First-principles data

- YSbO₄ (space group P2/c): diffusion Monte Carlo on cohesion (with LDA's fixed nodes, against r²SCAN) correction by diffusion Monte Carlo to the cohesive energy 0.16 eV per atom